Calculated properties

1. RbK5P2 (P3m1), +1.5% biaxial strain in the (0001) plane: GGA-PBEsol lowest q = 0 optical phonon frequency ν_opt (minus sign if imaginary) 48.31 cm-1
2. Gd2Rh6BC (Fm-3m, #225): PBEsol+SOC electronic density of states near the Fermi level (within about 0.2 eV) 0.554 states/eV per atom, highest spin moment of any atom 6.758 μ_B, magnitude of the largest atomic orbital magnetic moment 0.026 μ_B